Relaxed structures from a DFT study of these cases:
- a Si dangling bond (backed by two N and one O) with Al in place of the Si near the interface of SiO2 on Si3N4
- a Si dangling bond (backed by two N and one O) near the interface of SiO2 on Si3N4

They can include metastable forms and reference structures, such as a clean host or a free molecule. Learned potentials proposed many of the starting structures, and made any amorphous part.

A periodic cell (AlH10N81O75Si96, charge -2), relaxed in r2SCAN:
263
Lattice="11.3 0 0 0 11.3 0 0.0291 0.0511 25.4063" pbc="T T T"
O 6.307 10.179 0.098
Si 6.848 8.647 0.204
N 1.782 6.516 0.308
Si 3.207 9.768 0.272
O 9.007 5.94 0.373
N 10.706 7.929 0.416
O 10.32 10.672 0.371
O 4.962 5.968 0.773
N 4.173 8.403 0.793
N 1.653 9.326 0.829
O 0.03 3.193 0.854
Si 1.207 2.092 1.034
N 3.773 11.184 1.035
Si 6.103 4.858 1.079
Si 5.509 10.969 1.229
N 8.327 3.152 1.3
Si 3.479 3.855 1.305
Si 10.016 6.671 1.403
N 6.233 1.12 1.525
O 2.63 2.52 1.679
Al 9.984 2.595 1.737
N 5.084 3.574 1.704
N 6.636 8.016 1.804
Si 1.553 6.196 1.942
Si 10.525 11.18 1.928
Si 7.745 1.672 1.983
N 11.229 5.603 2.006
N 9.192 0.874 2.177
N 0.506 1.079 2.232
N 2.709 4.992 2.298
N 7.08 5.358 2.419
Si 5.04 8.467 2.355
Si 1.316 9.245 2.546
Si 5.507 2.208 2.694
N 5.217 10.112 2.749
Si 7.964 3.95 2.788
N 11.004 9.82 2.843
Si 3.767 11.075 2.84
Si 7.408 6.982 2.939
N 9.165 7.159 2.887
H 10.293 9.11 2.983
N 1.53 7.602 3.057
N 7.029 2.601 3.392
N 2.373 10.278 3.445
Si 11.049 4.713 3.46
H 3.673 6.938 3.489
N 4.313 1.299 3.586
N 9.575 3.815 3.563
N 4.456 7.542 3.688
N 0.916 3.496 3.765
Si 2.434 4.29 3.834
Si 0.717 1.773 3.92
H 9.72 1.36 3.968
Si 9.7 6.741 4.517
N 10.511 1.368 4.604
N 11.219 6.05 4.628
N 6.887 7.357 4.579
N 2.487 5.716 4.705
Si 1.414 6.971 4.723
N 1.996 1.181 4.904
N 3.487 3.555 4.951
N 8.524 5.484 5.037
Si 3.573 1.891 5.086
Si 1.943 10.742 5.092
H 7.46 2.417 5.167
Si 5.299 7.231 5.166
Si 9.127 3.929 5.395
N 0.414 10.389 5.698
Si 10.376 0.285 5.87
N 8.137 2.655 5.9
Si 3.361 5.008 5.948
Si 7.848 6.764 5.903
N 9.308 7.727 5.857
N 4.92 5.682 6
N 3.165 10.137 6.146
H 5.657 10.731 6.077
N 1.914 7.713 6.213
N 9.015 10.628 6.281
H 10.919 4.956 6.352
N 4.271 1.53 6.608
N 10.262 4.224 6.591
N 5.141 8.293 6.55
Si 3.424 8.541 6.803
Si 4.448 11.108 6.81
Si 9.377 9.035 6.92
N 2.329 5.14 7.344
N 10.823 0.788 7.396
Si 5.856 5.239 7.408
N 7.066 6.518 7.375
Si 0.462 10.597 7.426
Si 7.55 2.437 7.507
N 6.149 3.527 7.546
Si 1.888 6.768 7.736
N 6.891 0.806 7.818
N 7.781 9.12 7.761
Si 8.087 10.861 7.768
Si 6.401 8.117 7.863
N 10.844 9.229 7.941
Si 4.76 2.54 8.03
N 1.723 0.16 8.201
N 0.677 3.082 8.218
Si 10.341 3.704 8.2
N 3.242 7.652 8.298
N 8.992 2.656 8.474
N 4.394 10.727 8.492
Si 0.599 1.426 8.551
Si 2.03 3.998 8.608
N 4.968 5.503 8.824
N 3.362 3.051 8.856
N 0.639 6.915 8.914
Si 5.736 0.328 9.14
N 8.931 11.139 9.231
Si 0.332 8.572 9.312
Si 4.353 6.969 9.436
Si 2.788 10.877 9.417
N 10.273 4.817 9.505
N 5.673 8.096 9.465
N 5.293 1.873 9.574
H 5.286 4.901 9.575
Si 9.451 1.454 9.661
N 1.783 9.478 9.871
H 9.421 4.77 10.045
N 11.112 1.335 10.075
N 1.747 4.797 10.114
Si 0.282 5.697 10.16
N 6.472 10.619 10.273
Si 3.751 2.175 10.376
N 2.983 0.723 10.602
Si 8.04 11.167 10.688
Si 5.852 9.127 10.837
N 10.92 8.681 10.857
N 8.351 1.573 10.967
N 3.877 6.457 11.012
H 8.808 7.046 10.979
Si 2.946 4.958 11.315
Si 1.156 9.308 11.475
Si 0.651 1.302 11.683
N 3.733 3.44 11.654
Si 9.985 7.537 11.715
N 11.168 6.229 11.783
O 6.998 8.722 11.948
N 4.438 9.142 11.891
Si 3.727 7.612 12.287
N 0.834 10.727 12.291
N 8.588 10.783 12.284
N 2.021 8.017 12.404
Si 8.867 1.218 12.555
N 10.448 1.691 12.749
O 2.229 5.393 12.728
Si 1.145 6.599 12.89
O 5.588 4.657 12.993
Si 7.338 9.939 13.014
N 5.974 11.039 13.053
Si 4.427 3.508 13.265
N 9.588 8.148 13.277
Si 4.496 10.22 13.3
H 10.125 8.996 13.449
O 3.171 11.086 13.592
O 7.793 1.7 13.701
O 5.173 2.166 13.711
N 4.626 7.006 13.741
Si 1.569 10.804 13.79
Si 5.979 5.921 13.918
O 7.433 6.707 13.881
Si 6.323 1.111 14.006
Si 11.3 1.959 14.148
O 1.001 3.222 14.338
O 0.777 6.856 14.472
Si 8.386 7.919 14.474
O 3.483 3.792 14.618
O 0.821 0.632 14.665
N 7.505 9.4 14.654
O 1.369 9.465 14.701
N 4.777 9.502 14.893
Si 4.441 7.88 15.216
O 10.185 2.224 15.305
O 6.172 5.16 15.356
Si 1.441 8.03 15.4
O 6.28 0.471 15.518
Si 2.152 3.335 15.457
Si 6.208 10.127 15.632
O 2.959 7.616 15.779
O 9.089 7.722 15.927
O 2.369 1.901 16.269
O 5.525 7.386 16.356
O 1.514 4.389 16.586
Si 6.264 5.983 16.732
Si 10.216 1.981 16.868
O 10.409 5.729 16.857
O 0.762 8.198 16.869
O 8.724 1.509 17.22
Si 9.245 6.781 17.224
O 0.041 0.922 17.327
O 6.118 9.907 17.263
Si 1.649 0.876 17.352
O 7.747 6.145 17.379
Si 0.156 4.654 17.467
O 1.947 10.547 17.461
O 10.58 3.321 17.684
O 5.412 5.128 17.773
Si 1.19 9.223 18.059
O 4.642 2.762 18.364
Si 7.922 1.772 18.571
O 7.226 3.236 18.587
O 9.629 7.517 18.643
Si 5.802 10.733 18.621
O 6.794 0.674 18.748
O 2.226 1.521 18.74
Si 5.749 3.889 18.73
O 11.085 9.692 18.736
O 4.347 0.124 18.777
O 0.496 5.175 18.955
Si 3.788 1.61 19.122
O 2.057 8.362 19.176
Si 9.959 8.844 19.529
O 8.984 1.527 19.757
O 8.548 9.594 19.766
O 6.011 9.811 19.953
O 5.692 4.573 20.192
O 3.813 6.539 20.207
Si 0.702 4.976 20.535
Si 2.482 7.454 20.466
O 3.893 2.098 20.665
O 1.813 3.807 20.693
Si 7.358 9.825 20.856
O 1.308 6.432 20.988
Si 4.807 5.585 21.086
O 10.573 8.745 21.052
Si 8.934 0.984 21.271
O 10.645 4.512 21.353
Si 3.093 3.229 21.494
O 7.649 11.294 21.532
O 10.232 0.074 21.582
O 2.887 8.459 21.69
O 3.947 4.528 21.977
O 5.781 6.501 21.975
O 7.278 8.673 21.996
O 8.927 2.378 22.101
Si 10.839 9.975 22.109
O 1.125 10.276 22.307
Si 10.02 3.516 22.518
O 2.607 2.44 22.79
Si 6.799 7.378 22.87
Si 2.186 9.219 22.921
O 11.24 2.625 23.074
O 8.079 6.473 23.293
O 10.168 9.534 23.508
Si 1.381 2.905 23.707
O 9.313 4.317 23.726
O 1.423 4.599 23.731
O 1.258 8.172 23.751
O 3.646 6.555 23.974
O 3.217 9.84 24.022
N 6.073 7.805 24.364
Si 8.332 5.357 24.465
Si 2.504 5.512 24.551
O 1.56 1.81 24.903
O 6.898 4.802 25.025
Si 4.664 7.196 25.107
Si 9.923 9.32 25.084
O 3.327 4.251 25.162
Si 1.056 8.035 25.346
O 8.412 8.862 25.252

A periodic cell (AlH10N81O75Si96, charge -1, net moment 1 μB), relaxed in r2SCAN:
263
Lattice="11.3 0 0 0 11.3 0 0.0291 0.0511 25.4063" pbc="T T T"
O 6.297 10.18 0.108
Si 6.84 8.649 0.208
N 1.773 6.511 0.311
Si 3.198 9.765 0.278
O 9.003 5.928 0.373
N 10.697 7.927 0.417
O 10.32 10.671 0.365
O 4.957 5.964 0.775
N 4.164 8.399 0.799
N 1.644 9.322 0.834
O 0.026 3.189 0.856
Si 1.205 2.088 1.034
N 3.761 11.18 1.049
Si 6.098 4.854 1.075
Si 5.496 10.965 1.24
N 8.302 3.151 1.302
Si 3.473 3.854 1.311
Si 10.005 6.669 1.401
N 6.221 1.114 1.544
O 2.622 2.521 1.69
Al 9.963 2.595 1.704
N 5.077 3.572 1.713
N 6.626 8.016 1.81
Si 1.543 6.19 1.942
Si 10.522 11.178 1.92
Si 7.733 1.666 1.992
N 11.217 5.6 2.01
N 9.189 0.878 2.166
N 0.508 1.069 2.232
N 2.702 4.991 2.308
N 7.069 5.356 2.423
Si 5.028 8.463 2.357
Si 1.302 9.241 2.546
Si 5.496 2.206 2.706
Si 7.949 3.948 2.79
N 10.991 9.819 2.843
N 5.203 10.106 2.762
Si 7.395 6.979 2.937
N 9.153 7.156 2.889
Si 3.755 11.07 2.85
H 10.279 9.106 2.969
N 1.515 7.598 3.06
N 7.021 2.597 3.405
Si 11.034 4.709 3.46
H 3.661 6.927 3.484
N 2.361 10.269 3.457
N 4.3 1.295 3.607
N 9.557 3.818 3.571
N 4.439 7.535 3.692
N 0.902 3.495 3.773
Si 2.42 4.288 3.84
H 9.711 1.354 3.93
Si 0.703 1.771 3.911
Si 9.684 6.74 4.516
N 10.486 1.376 4.588
N 11.202 6.048 4.635
N 6.87 7.352 4.585
N 2.471 5.716 4.715
Si 1.395 6.968 4.718
N 1.972 1.178 4.918
N 3.464 3.551 4.971
N 8.51 5.483 5.048
Si 3.551 1.887 5.098
Si 1.92 10.739 5.089
H 7.432 2.424 5.181
Si 5.283 7.221 5.163
Si 9.109 3.926 5.391
N 0.379 10.383 5.681
Si 10.341 0.289 5.842
N 8.107 2.665 5.919
Si 7.83 6.759 5.905
N 9.287 7.729 5.859
Si 3.343 5.008 5.955
N 4.907 5.671 6.012
N 1.891 7.719 6.213
N 3.142 10.141 6.164
H 5.63 10.708 6.236
H 10.907 4.949 6.332
N 8.979 10.639 6.28
N 4.236 1.534 6.643
N 10.249 4.221 6.587
N 5.119 8.282 6.556
Si 3.402 8.536 6.795
Si 9.339 9.04 6.91
Si 4.384 11.117 6.876
N 10.794 0.799 7.37
N 2.305 5.162 7.352
Si 5.838 5.242 7.422
N 7.052 6.516 7.385
Si 0.42 10.593 7.397
Si 7.536 2.45 7.526
N 6.13 3.524 7.608
Si 1.863 6.788 7.737
N 7.753 9.129 7.764
Si 8.057 10.867 7.769
N 6.866 0.827 7.873
Si 6.382 8.113 7.859
N 10.809 9.238 7.945
N 1.699 0.155 8.141
Si 4.736 2.539 8.057
N 0.662 3.099 8.226
Si 10.326 3.723 8.196
N 3.214 7.673 8.307
Si 0.601 1.437 8.48
N 8.992 2.66 8.482
Si 2.008 4.03 8.61
N 4.321 10.774 8.584
N 4.944 5.519 8.834
N 3.343 3.092 8.861
N 0.622 6.933 8.933
Si 5.719 0.334 9.181
N 8.934 11.139 9.218
Si 0.294 8.587 9.312
Si 4.332 6.988 9.435
Si 2.702 10.913 9.408
N 10.264 4.823 9.515
N 5.657 8.111 9.465
Si 9.467 1.444 9.637
N 5.191 1.842 9.64
H 5.279 4.935 9.592
N 1.751 9.507 9.866
N 11.149 1.29 10.033
H 9.396 4.802 10.03
N 1.729 4.802 10.134
Si 0.267 5.709 10.172
N 6.486 10.622 10.283
Si 3.658 2.234 10.382
N 2.642 0.877 10.586
Si 8.063 11.165 10.685
Si 5.864 9.126 10.841
N 10.921 8.692 10.883
N 8.414 1.566 10.977
N 3.868 6.472 11.018
H 8.809 7.061 10.991
Si 2.935 4.984 11.328
Si 0.736 1.067 11.527
Si 1.179 9.265 11.47
N 3.694 3.448 11.68
Si 9.982 7.542 11.737
N 11.165 6.236 11.799
O 7.014 8.719 11.947
N 4.448 9.163 11.896
Si 3.745 7.624 12.298
N 0.935 10.718 12.278
N 8.646 10.756 12.264
N 2.027 8.013 12.401
Si 8.983 1.182 12.535
N 10.607 1.615 12.69
O 2.227 5.399 12.749
Si 1.144 6.602 12.905
O 5.591 4.694 12.958
Si 7.384 9.932 13.011
N 6.03 11.047 13.044
Si 4.472 3.517 13.26
N 9.602 8.146 13.301
Si 4.554 10.23 13.313
H 10.148 8.984 13.487
O 3.226 11.117 13.576
O 7.918 1.657 13.696
O 5.291 2.2 13.653
N 4.64 7.027 13.742
Si 1.642 10.779 13.81
Si 5.991 5.937 13.913
O 7.445 6.72 13.887
Si 6.415 1.123 13.987
Si 0.035 1.913 14.154
O 1.106 3.123 14.24
O 0.8 6.86 14.486
Si 8.399 7.922 14.499
O 3.537 3.762 14.617
O 0.858 0.591 14.655
O 1.44 9.438 14.683
N 7.535 9.413 14.656
N 4.81 9.518 14.898
Si 4.475 7.893 15.228
O 10.224 2.229 15.279
O 6.175 5.154 15.338
Si 2.191 3.297 15.431
Si 1.479 8.015 15.425
O 6.33 0.492 15.5
Si 6.245 10.15 15.638
O 2.998 7.612 15.801
O 9.101 7.733 15.947
O 2.394 1.875 16.257
O 5.574 7.388 16.342
O 1.498 4.355 16.513
Si 6.288 5.97 16.722
O 10.441 5.739 16.843
Si 10.224 1.983 16.855
O 0.78 8.207 16.871
O 8.729 1.52 17.19
Si 9.267 6.774 17.233
O 0.057 0.93 17.302
O 6.135 9.924 17.259
Si 1.665 0.875 17.362
Si 0.174 4.647 17.445
O 7.775 6.116 17.36
O 1.953 10.548 17.467
O 10.576 3.329 17.658
O 5.426 5.126 17.759
Si 1.197 9.225 18.076
O 4.65 2.769 18.364
Si 7.935 1.777 18.556
O 7.239 3.241 18.575
Si 5.811 10.744 18.623
O 6.804 0.684 18.731
O 2.236 1.535 18.739
Si 5.762 3.893 18.729
O 9.646 7.501 18.653
O 11.084 9.688 18.733
O 4.354 0.133 18.766
O 0.544 5.148 18.928
Si 3.8 1.617 19.127
O 2.068 8.366 19.18
Si 9.964 8.836 19.537
O 9.006 1.517 19.73
O 8.548 9.576 19.763
O 6.016 9.819 19.948
O 5.706 4.584 20.185
O 3.818 6.537 20.208
Si 0.718 4.966 20.521
Si 2.489 7.451 20.472
O 3.908 2.095 20.67
O 1.831 3.803 20.693
Si 7.362 9.826 20.855
O 1.306 6.429 20.97
Si 4.816 5.587 21.088
O 10.582 8.742 21.055
Si 8.946 0.986 21.252
O 10.655 4.507 21.329
Si 3.107 3.227 21.501
O 7.658 11.301 21.512
O 10.239 0.072 21.571
O 2.885 8.454 21.697
O 3.964 4.525 21.979
O 5.783 6.508 21.977
O 7.273 8.684 22.002
O 8.935 2.385 22.071
Si 10.842 9.976 22.111
O 1.126 10.277 22.312
Si 10.024 3.52 22.502
O 2.613 2.438 22.794
Si 6.797 7.385 22.874
Si 2.184 9.217 22.927
O 11.24 2.629 23.068
O 8.078 6.483 23.297
O 10.159 9.534 23.505
Si 1.381 2.904 23.703
O 9.308 4.32 23.707
O 1.424 4.599 23.726
O 1.252 8.171 23.754
O 3.641 6.554 23.977
O 3.213 9.838 24.03
N 6.067 7.807 24.368
Si 8.328 5.356 24.458
Si 2.499 5.51 24.552
O 1.557 1.811 24.903
O 6.894 4.802 25.022
Si 4.659 7.194 25.109
Si 9.916 9.319 25.081
O 3.318 4.25 25.17
Si 1.047 8.031 25.348
O 8.404 8.866 25.261

A periodic cell (AlH10N81O75Si96, charge -1, net moment 1 μB), relaxed in r2SCAN:
263
Lattice="11.3 0 0 0 11.3 0 0.0291 0.0511 25.4063" pbc="T T T"
Al 9.727 2.713 0.051
O 6.326 10.113 0.113
Si 6.884 8.596 0.228
N 1.786 6.471 0.305
Si 3.248 9.738 0.28
O 9.019 5.92 0.372
N 10.725 7.901 0.423
O 10.348 10.653 0.379
O 0.031 3.216 0.582
O 4.997 5.91 0.779
N 4.206 8.359 0.789
N 1.693 9.288 0.821
Si 1.094 2.051 0.995
Si 6.1 4.779 1.121
N 3.819 11.144 1.052
N 8.464 2.945 1.309
Si 3.449 3.772 1.332
Si 5.566 10.939 1.251
Si 10.023 6.662 1.428
N 6.288 1.086 1.523
O 2.525 2.487 1.678
N 5.066 3.512 1.736
N 6.645 7.933 1.81
Si 1.544 6.141 1.937
N 11.214 5.561 2.003
Si 10.427 11.136 1.974
Si 7.879 1.47 2.064
N 0.427 1.043 2.191
N 2.715 4.956 2.31
N 8.918 0.283 2.449
N 7.155 5.24 2.405
Si 5.063 8.432 2.354
Si 1.332 9.216 2.529
Si 5.583 2.148 2.688
Si 8.09 3.808 2.737
N 11.052 9.778 2.842
N 5.245 10.068 2.768
Si 3.799 11.041 2.848
Si 7.408 6.886 2.942
N 9.151 7.112 2.91
N 1.533 7.561 3.041
H 10.336 9.101 3.075
N 7.104 2.531 3.385
Si 10.982 4.659 3.444
H 3.585 6.99 3.462
N 2.402 10.231 3.458
N 4.337 1.273 3.613
N 0.879 3.485 3.75
N 9.506 3.905 3.714
N 4.422 7.51 3.672
H 9.681 1.226 3.803
Si 0.627 1.768 3.815
Si 2.388 4.27 3.836
N 10.417 1.393 4.519
N 11.182 6.043 4.642
Si 9.663 6.728 4.552
N 6.83 7.348 4.573
N 2.44 5.7 4.718
Si 1.362 6.95 4.694
N 1.934 1.182 4.855
N 3.438 3.542 4.978
Si 1.884 10.755 5.043
Si 3.52 1.876 5.059
Si 5.247 7.215 5.143
H 7.423 2.454 5.156
N 8.479 5.555 5.167
Si 9.051 3.987 5.412
N 0.338 10.413 5.667
Si 10.29 0.335 5.779
N 8.038 2.725 5.944
Si 3.315 4.998 5.945
Si 7.791 6.841 5.93
N 9.257 7.803 5.853
N 4.869 5.681 6.027
N 1.864 7.722 6.196
N 3.074 10.171 6.198
H 10.926 4.907 6.304
N 8.93 10.701 6.284
H 5.558 10.701 6.399
N 5.07 8.294 6.543
N 10.232 4.227 6.598
N 4.162 1.555 6.668
Si 3.357 8.552 6.771
Si 9.294 9.103 6.893
Si 4.28 11.153 6.938
N 10.755 0.86 7.317
N 2.281 5.183 7.364
Si 5.792 5.285 7.435
N 7.001 6.571 7.411
Si 0.377 10.646 7.362
Si 7.466 2.504 7.526
N 6.059 3.558 7.661
Si 1.834 6.812 7.719
Si 7.986 10.915 7.743
Si 6.327 8.156 7.845
N 7.695 9.183 7.758
N 6.799 0.883 7.916
N 10.768 9.305 7.955
Si 4.672 2.559 8.072
N 1.645 0.211 8.153
Si 10.267 3.792 8.205
N 0.602 3.159 8.288
N 3.168 7.713 8.312
Si 0.545 1.496 8.412
N 8.929 2.728 8.496
Si 1.965 4.077 8.623
N 4.226 10.85 8.678
N 3.274 3.105 8.887
N 4.897 5.56 8.854
N 0.597 6.969 8.94
Si 5.667 0.382 9.223
N 8.878 11.188 9.194
Si 0.248 8.621 9.296
Si 4.291 7.037 9.433
Si 2.613 10.97 9.431
N 5.613 8.166 9.467
Si 9.408 1.487 9.585
N 10.228 4.869 9.552
H 5.266 4.999 9.613
N 5.098 1.866 9.707
N 1.708 9.555 9.88
N 11.092 1.28 9.979
H 9.352 4.888 10.052
N 1.708 4.841 10.164
Si 0.245 5.75 10.184
N 6.464 10.67 10.31
Si 3.574 2.306 10.414
N 2.425 0.998 10.679
Si 8.052 11.203 10.677
Si 5.865 9.158 10.841
N 10.905 8.702 10.891
N 8.441 1.604 10.989
N 3.857 6.513 11.036
H 8.79 7.07 11.04
Si 2.924 5.034 11.347
Si 0.658 0.876 11.374
Si 1.173 9.227 11.469
N 3.668 3.487 11.72
N 11.161 6.26 11.829
Si 9.974 7.556 11.761
O 7.036 8.759 11.939
N 4.465 9.194 11.923
N 8.701 10.776 12.24
Si 3.759 7.655 12.318
N 0.943 10.69 12.287
N 2.03 8.026 12.416
Si 9.079 1.19 12.498
N 10.783 1.612 12.61
O 2.227 5.422 12.782
O 5.607 4.752 12.942
Si 1.143 6.619 12.93
Si 7.434 9.958 13.007
N 6.084 11.083 13.052
Si 4.52 3.553 13.263
N 9.623 8.176 13.323
Si 4.608 10.26 13.326
H 10.183 9.004 13.51
O 3.258 11.136 13.549
O 5.401 2.262 13.627
O 8.039 1.655 13.688
N 4.659 7.068 13.76
Si 1.692 10.756 13.809
Si 6.014 5.98 13.914
O 7.465 6.769 13.895
Si 6.506 1.163 13.976
Si 0.11 1.899 14.147
O 1.179 3.103 14.223
O 0.825 6.876 14.516
Si 8.424 7.958 14.523
O 0.919 0.581 14.64
O 3.592 3.765 14.633
O 1.493 9.435 14.692
N 7.577 9.457 14.659
N 4.852 9.561 14.916
O 10.249 2.176 15.22
O 6.211 5.18 15.326
Si 4.515 7.931 15.251
Si 2.245 3.301 15.442
O 6.397 0.543 15.493
Si 1.518 8.02 15.455
Si 6.294 10.201 15.648
O 3.042 7.638 15.83
O 9.125 7.765 15.968
O 2.439 1.873 16.25
O 5.622 7.409 16.348
O 1.522 4.353 16.508
Si 6.331 5.981 16.721
Si 10.243 1.973 16.815
O 10.494 5.779 16.847
O 0.807 8.227 16.885
O 8.761 1.5 17.184
Si 9.306 6.797 17.249
O 0.099 0.953 17.273
O 6.182 9.962 17.263
Si 1.706 0.884 17.368
Si 0.192 4.652 17.442
O 7.819 6.121 17.356
O 1.984 10.559 17.471
O 10.562 3.348 17.569
O 5.469 5.12 17.742
Si 1.228 9.24 18.097
O 4.697 2.763 18.352
Si 7.981 1.776 18.563
O 7.288 3.244 18.563
Si 5.852 10.753 18.649
O 2.274 1.552 18.734
Si 5.806 3.89 18.722
O 9.685 7.515 18.668
O 11.114 9.707 18.743
O 4.389 0.135 18.78
O 6.837 0.699 18.751
O 0.53 5.085 18.951
Si 3.841 1.626 19.133
O 2.102 8.374 19.183
Si 10.002 8.851 19.56
O 9.05 1.511 19.736
O 8.581 9.584 19.77
O 6.059 9.818 19.964
O 5.74 4.585 20.171
O 3.838 6.529 20.189
Si 2.521 7.453 20.477
Si 0.736 4.964 20.551
O 3.937 2.113 20.665
O 1.832 3.79 20.727
O 1.325 6.434 20.948
Si 7.405 9.813 20.881
Si 4.842 5.585 21.074
O 10.62 8.752 21.067
Si 8.987 0.982 21.267
O 10.661 4.555 21.391
Si 3.128 3.224 21.522
O 7.698 11.297 21.525
O 10.28 0.075 21.59
O 2.917 8.444 21.699
O 5.812 6.513 21.945
O 3.993 4.525 21.962
O 7.337 8.647 22.007
O 8.973 2.411 22.056
Si 10.88 9.976 22.148
O 1.167 10.266 22.322
Si 10.084 3.501 22.518
O 2.673 2.413 22.809
Si 6.838 7.342 22.874
Si 2.22 9.201 22.945
O 11.314 2.62 23.039
O 8.097 6.346 23.239
O 10.189 9.518 23.52
Si 1.45 2.864 23.75
O 1.484 4.569 23.696
O 1.286 8.147 23.753
O 9.381 4.179 23.9
O 3.685 6.507 23.987
O 3.266 9.813 24.025
N 6.131 7.73 24.376
Si 8.314 5.339 24.499
Si 2.534 5.472 24.568
O 1.596 1.709 24.89
O 6.93 4.703 25.059
Si 4.703 7.145 25.122
Si 9.941 9.313 25.111
O 3.332 4.198 25.186
O 8.438 8.795 25.232
Si 1.076 8.004 25.352
